Computed values

| crystal | symmetry | case | method | energy relative to the unstrained structure [meV atom⁻¹] | mean in-plane stress σ$_{∥}$ (positive = tensile) [GPa] |
|---|---|---|---|---|---|
| Sn$_{2}$Si$_{3}$Ge$_{5}$ | R3m, #160 | -1.5% (11$\bar{2}$0) biaxial strain | GFN1-xTB (tight binding) | 4.137 | -1.745 |
| HfNb2CN2 | P3m1 | +2% biaxial strain in the (11-20) plane | PET-OMat-S (machine-learned potential) | 13.11 | 8.782 |